Calculated properties

Within PBEsol, tetragonal Al₄As₄InSb (I4̄m2) (at 2 gigapascals) is found to have a median optical transition energy E_med of 3.970 eV. Within PBEsol, monoclinic Ag₄Hf₂SSe₅ (Pm) is found to have a median optical transition energy E_med of 3.409 eV. Within mBJ, SrPbMgH6 (P3m1) (+3.6% shear strain between [0001] and [1-100]) is found to have a median optical transition energy E_med of 5.500 eV. tetragonal MgPb₃S₂SeTe (I4mm) (uniaxial [110] strain of +0.8%) was studied in r2SCAN, where its median optical transition energy E_med equals 3.277 eV, its strain energy per atom equals 0.319 meV/atom and its σ (uniaxial, tension positive) equals 0.472 GPa. tetragonal gallium hydride (Ga₅H₉) (I4mm) was studied in TASK, where its median optical transition energy E_med equals 7.004 eV. Within OFR2, Pb2Sn2S3Te (Cm) is found to have a median optical transition energy E_med of 2.173 eV. orthorhombic CoAsS (cobalt sulfarsenide) (Pmn2₁) was studied in r2SCAN, where its median optical transition energy E_med equals 3.103 eV. monoclinic As₂GaIn₂P (Pm) was studied in r2SCAN-L, where its median optical transition energy E_med equals 3.711 eV. monoclinic NbO₄P (C2/c) was studied in LAK, where its median optical transition energy E_med equals 6.831 eV. tetragonal Ag₅ClF₄ (I4/m) was studied in r2SCAN, where its median optical transition energy E_med equals 6.371 eV. monoclinic Cd₃HgSSe₃ (Pm) was studied in PBEsol, where its median optical transition energy E_med equals 3.914 eV. monoclinic Ag₂S₃SeSnSr (P2₁) was studied in GW (G0W0 from r2SCAN), where its median optical transition energy E_med equals 6.047 eV. Within r2SCAN, K3Zn2F7 (I4/mmm) is found to have a median optical transition energy E_med of 15.91 eV. Within SCAN+rVV10, rhombohedral strontium tin lead oxide (Sr₈SnPbO₁₂) (R3̄) is found to have a median optical transition energy E_med of 8.564 eV. rhombohedral cadmium mercury sulfide (Cd₃HgS₄) (R3m) (+1% isotropic strain within the (112̄0) plane) was studied in PBEsol, where its median optical transition energy E_med equals 4.406 eV, its strain energy per atom equals 1.185 meV/atom and its mean in-plane stress σ∥ (positive = tensile) equals 0.888 GPa. Within LDA, 4H-tin disulfide (uniaxial [112̄0] strain of +2%) is found to have a median optical transition energy E_med of 5.021 eV. Within HSE06+BSE, SeO2 (Pmc21) (-1% biaxial strain in the (010) plane) is found to have a median optical transition energy E_med of 7.275 eV. orthorhombic CaZrO3 (Pnma) (-0.8% uniaxial strain along [010]) was studied in PBEsol, where its median optical transition energy E_med equals 7.949 eV, its strain energy per atom equals 0.717 meV/atom and its σ (uniaxial, tension positive) equals -2.023 GPa. chalcopyrite cadmium germanium phosphide (I4̄2d) (+1.6% isotropic strain within the (110) plane) was studied in LDA, where its median optical transition energy E_med equals 3.280 eV. orthorhombic barium copper indium sulfide (BaCu₃InS₄) (Ama2) was studied in PBEsol, where its median optical transition energy E_med equals 4.329 eV. Within TASK, cubic cesium niobium nitride (CsNbN₂) (Fd3̄m) is found to have a median optical transition energy E_med of 5.147 eV. thortveitite-type magnesium pyroarsenate (C2/m) was studied in SOGGA, where its median optical transition energy E_med equals 10.09 eV. orthorhombic F₅HHfK₂ (Amm2) was studied in PBEsol, where its median optical transition energy E_med equals 11.33 eV. Within PBEsol, chalcopyrite-type CuN₂P (-1.2% isotropic strain within the (001) plane) is found to have a median optical transition energy E_med of 7.109 eV, a strain energy per atom of 2.982 meV/atom and a mean in-plane stress σ∥ (positive = tensile) of -3.669 GPa. Within r2SCAN, monoclinic Ca₂O₈Si₃ (C2/m) (-0.5% isotropic strain within the (001) plane) is found to have a median optical transition energy E_med of 13.23 eV, a strain energy per atom of 0.517 meV/atom and a mean in-plane stress σ∥ (positive = tensile) of -1.267 GPa. orthorhombic CrSi₂ (chromium disilicide) (Fddd) was studied in mBJ, where its median optical transition energy E_med equals 2.477 eV. Within PBEsol, Ba3PbO4 (Amm2) is found to have a median optical transition energy E_med of 6.018 eV. Within MS0, tetragonal Pb₂GeO₄ (lead orthogermanate) (I4/mmm) is found to have a median optical transition energy E_med of 6.125 eV. Within HSE06, monoclinic AgGaOS (C2) (remark: doubtful: a label or description may not fit the structure that was computed) is found to have a median optical transition energy E_med of 7.260 eV. orthorhombic C₂Ge₃Si₃ (Pmm2) (uniaxial [001] strain of -2.4%) was studied in r2SCAN, where its median optical transition energy E_med equals 4.627 eV, its strain energy per atom equals 4.907 meV/atom and its σ (uniaxial, tension positive) equals -4.030 GPa. monoclinic O₅SeSn (C2/c) (at 1.5 gigapascals) was studied in r2SCAN, where its median optical transition energy E_med equals 9.486 eV. orthorhombic barium yttrium copper telluride (BaYCuTe₃) (Cmcm) was studied in PBEsol, where its median optical transition energy E_med equals 3.652 eV.